Simulation summary

crystal	case	method	remark	result
surface decomposition of SiHI$_2$* to SiI$_2$* + H* on the Si termination of tetragonal-phase MoSi$_2$(112)	-	harmonic transition-state theory on r²SCAN+rVV10//rev-vdW-DF2	the same calculation in rev-vdW-DF2 missed its lab check on barriers; a pose with a barely broken bond is lower	log₁₀(k_−1/s⁻¹), reverse step, per site with θ = 1 for each reacting adsorbate, T = 300 °C 4.0
the reaction chain-C6* → 2 CCC* on Al-terminated θ-CuAl2(001)	chain-C6: a chain of bare carbon atoms	harmonic transition-state theory on r²SCAN+rVV10//rev-vdW-DF2	the same calculation in rev-vdW-DF2 missed its lab check on barriers; the surface itself rearranges; a much lower path may exist	log₁₀(k_−1/s⁻¹), reverse step, per site with θ = 1 for each reacting adsorbate, T = 300 °C 2.5
the reaction Ru(CO)3* → Ru(CO)2* + CO* on Ru(10-11)	-	harmonic transition-state theory on RPBE//rev-vdW-DF2	the barrier may be too low, as DFT didn't follow the whole path; an earlier saddle may be higher	log₁₀(k_−1/s⁻¹), reverse step, per site with θ = 1 for each reacting adsorbate, T = 300 °C 7.8
reaction O2* → 2 O* on Mo/N-terminated β-Mo2N(001)	-	harmonic transition-state theory on rev-vdW-DF2	this method missed its lab check on barriers; it probably has a faster way to split; no saddle, as the path falls straight to the products; a reactant or product has no intact minimum	log₁₀(k_−1/s⁻¹), reverse step, per site with θ = 1 for each reacting adsorbate, T = 300 °C -19.4
the reaction cyclo[CH(SiI)CHCHCHCH]* → cyclo[CH(Si)CHCHCHCH]* + I* on Si-terminated TaSi2(10-12)	-	harmonic transition-state theory on rev-vdW-DF2	this method missed its lab check on barriers; the surface itself rearranges; the barrier may be too low, as DFT didn't follow the whole path	log₁₀(k_−1/s⁻¹), reverse step, per site with θ = 1 for each reacting adsorbate, T = 300 °C 5.4
reaction SiH4* → SiH3* + H* on Ni/Si-terminated NiSi(111) precovered with 1.3 (Cp) per nm²	surface cell area 1.54 nm²	harmonic transition-state theory on optB88-vdW//rev-vdW-DF2	the same calculation in rev-vdW-DF2 missed its lab check on clean surfaces' barriers; the barrier may be too low, as DFT didn't follow the whole path	log₁₀(k_−1/s⁻¹), reverse step, per site with θ = 1 for each reacting adsorbate, T = 300 °C -0.8; log10(reaction probability per collision from the gas) at 300 °C, site blocking by the layer ignored -2.3
splitting of Mo(C$_2$H$_4$)I$_3$* into co-products MoI$_3$* and C$_2$H$_4$* on the (110) face of molybdenum	-	harmonic transition-state theory on rev-vdW-DF2	this method missed its lab check on barriers; a bond is so stretched that an adsorbate may be little more than its pieces; the barrier may be far too high, as the path may not begin at the reactant's lowest pose; only an estimate, as no saddle converged	log₁₀(k_−1/s⁻¹), reverse step, per site with θ = 1 for each reacting adsorbate, T = 300 °C 4.8
loss of one O atom from adsorbed CH$_3$O to the surface, forming CH$_3$* and O*, on Si-terminated TiSi$_2$ (C54) (111)	-	harmonic transition-state theory on optB88-vdW//rev-vdW-DF2	the same calculation in rev-vdW-DF2 missed its lab check on barriers; a lower minimum than the products' lies just after the saddle	log₁₀(k_−1/s⁻¹), reverse step, per site with θ = 1 for each reacting adsorbate, T = 300 °C -6.5
splitting of Zn(C$_2$H$_5$)$_2$* into co-products Zn(C$_2$H$_5$)* and C$_2$H$_5$* on the (111) face of rhodium	-	harmonic transition-state theory on optB88-vdW//rev-vdW-DF2	the same calculation in rev-vdW-DF2 missed its lab check on barriers; it probably has a faster way to split; no saddle, as the path falls straight to the products; a reactant or product has no intact minimum	log₁₀(k_−1/s⁻¹), reverse step, per site with θ = 1 for each reacting adsorbate, T = 300 °C 3.4
reaction of adsorbed Al(C$_2$H$_5$)$_2$ with adsorbed TiF$_4$ to give adsorbed Al(C$_2$H$_5$)$_2$F and adsorbed TiF$_3$ on Al-terminated γ-TiAl(110)	-	harmonic transition-state theory on r²SCAN+rVV10//rev-vdW-DF2	the same calculation in rev-vdW-DF2 missed its lab check on barriers; the energy of spin polarization is rev-vdW-DF2's; the slab's lower magnetic state isn't used; a reactant or product has no intact minimum	log₁₀(k_−1/s⁻¹), reverse step, per site with θ = 1 for each reacting adsorbate, T = 300 °C 12.2
the reaction WCl6* + Al* → WCl5* + AlCl* on W(110)	-	harmonic transition-state theory on rev-vdW-DF2	this method missed its lab check on barriers; the saddle is mainly another motion than the bond's breaking; further bonds break past the saddle	log₁₀(k_−1/s⁻¹), reverse step, per site with θ = 1 for each reacting adsorbate, T = 300 °C -20.7
SiBrI$_2$_ads → SiI$_2$_ads + Br_ads on silicon-terminated NbSi$_2$(10$\bar{1}$2)	-	harmonic transition-state theory on optB88-vdW//rev-vdW-DF2	the same calculation in rev-vdW-DF2 missed its lab check on barriers; the surface itself rearranges	log₁₀(k_−1/s⁻¹), reverse step, per site with θ = 1 for each reacting adsorbate, T = 300 °C 6.5
reaction Al(dmap)I2* → Al(dmap)I* + I* on Al/Ni-terminated NiAl(110)	dmap: 1-dimethylamino-2-propoxide	harmonic transition-state theory on rev-vdW-DF2	this method missed its lab check on barriers; the barrier may be far too high, as the path may not begin at the reactant's lowest pose; the path may not begin at the reactant's pose; no saddle was found on the path	log₁₀(k_−1/s⁻¹), reverse step, per site with θ = 1 for each reacting adsorbate, T = 300 °C 1.3; base-10 logarithm of the reactive sticking coefficient at 300 °C 0.0